Crystal	Symmetry	Method	Magnetization M [μB per atom]
InGaF6	R-3	r2SCAN meta-GGA	0.00